Simulation summary

According to revPBE+D3, β-LiAl (Fd3̄m, No. 227) has a lattice constant a of 6.171 Å. When it is measured, a = 6.33 Å (NaTl type, measured at 300 K, corrected to 10 K for thermal expansion).